First-principles data

Mg5Rh4In [P4/mmm, tetragonal] / DFT-PBEsol / DOS within ~0.2 eV of EF 0.520 states/eV per atom / polycrystalline shear modulus in the Voigt-Reuss-Hill approximation 50.89 GPa / modulus of elasticity (Hill average) 128.7 GPa / elastic modulus C11 162.4 GPa / elastic modulus C12 70.34 GPa / elastic modulus C13 67.39 GPa
ZnAs2F12 [P-1, triclinic], two-dimensional structure, 1 layer / DFT-r2SCAN / IP 11.26 eV
MgCd2O3 [Cmc21], Ag substituting for Cd, 1 in 12 / DFT-r2SCAN (remark: doubtful: it includes the strain energy of another functional's geometry) / energy of substitution 3.07 eV
LaTl2BiSe4 [P2/m, monoclinic] / rSCAN (remark: doubtful: it includes the strain energy of another functional's geometry) / E_f -1.08 eV atom⁻¹